Calculated properties

compound	system	method	remark	stable defect charge at E<sub>F</sub> − E<sub>V</sub> = 0, with E<sub>V</sub> that of In<sub>0.5</sub>Ga<sub>0.5</sub>As [e]	equilibrium charge state with E<sub>F</sub> at the conduction band edge of In<sub>0.5</sub>Ga<sub>0.5</sub>As [e]
V_O–N complex near the Al<sub>2</sub>O<sub>3</sub>/cation-terminated In<sub>0.5</sub>Ga<sub>0.5</sub>As(001) interface	0.1 Å into the In0.5Ga0.5As from interface 1, the upper cation-terminated (001) face of In0.5Ga0.5As against Al2O3	HSE06	one site in one model; shallow levels aren't counted; includes a wider rearrangement of the stack	1	-1